Computed values

We ran harmonic transition-state theory on RPBE//rev-vdW-DF2 on the O-transfer step from adsorbed RuO2 to the Ru(10-15) surface, RuO2* → RuO* + O* and found that its 200 °C forward rate constant, log10(k/s⁻¹) is 8.4, its 300 °C forward rate constant, log10(k/s⁻¹) is 9.2, its 400 °C forward rate constant, log10(k/s⁻¹) is 9.7, its log₁₀(k_−1/s⁻¹), reverse step, per site with θ = 1 for each reacting adsorbate, T = 300 °C is 4.0 and its log10 of the reaction probability per incident gas molecule at 300 °C is 0.0.

When the H-transfer step from adsorbed MoHF4 to the Mo(110) surface, MoHF4* → MoF4* + H* is calculated with harmonic transition-state theory on RPBE//rev-vdW-DF2, the 200 °C forward rate constant, log10(k/s⁻¹) is 12.2, the 300 °C forward rate constant, log10(k/s⁻¹) is 12.2, the 400 °C forward rate constant, log10(k/s⁻¹) is 12.3 and the log₁₀(k_−1/s⁻¹), reverse step, per site with θ = 1 for each reacting adsorbate, T = 300 °C is 8.9.